DFT results

Task: estimate the rev-vdW-DF2//r²SCAN+rVV10 result for the reaction O-H* + Hf(MeCp)2Me(OMe) → O-Hf(MeCp)2Me* + MeOH (Hf(MeCp)2Me(OMe) = methoxo(methyl)bis(methylcyclopentadienyl)hafnium) at a full inhibitor layer of butylphosphonic acid (bound by BuPO3H2 + OH* → PC4H10O3* + H2O; 3.3 per nm²), less one molecule per cell, on a-HfO$_{2}$ with an OH site density of 6.7 sites/nm² (lateral cell area: 1.19 nm²) (remark: not checked against measurements; from a constrained structure, not a true saddle; one patch of a glass that a learned potential made).
Answer: saddle-point energy relative to the isolated reactants -0.09 eV, E$_{a}$ from the adsorbed state 0.95 eV and change in transition-state energy due to the inhibitor (inhibited − uninhibited, most favorable site on each) 0.40 eV